Computed values

Nb3Au2 (I4/mmm) by r2SCAN with the coupling to phonons -> electronic heat capacity coefficient γel (r2SCAN functional) 11.69 mJ/(mol K²)